{"formula": "clean 2×1-reconstructed Si(001) surface containing rebonded SB steps", "case": "reaction AsH3(g) → AsH2* + H* (dissociative adsorption) at two neighbouring rebonded atoms at a step's foot (bare Si and bare Si), 4.73 nm² slab cell", "xc": "rev-vdW-DF2//r²SCAN+rVV10", "remark": "r2SCAN+rVV10 missed its lab check on barriers; a structure isn't fully relaxed; its electronic state is in doubt; the steps were kept buckled, though a level form with spins is lower in some methods", "reverse barrier height Eb,rev [eV]": 2.07}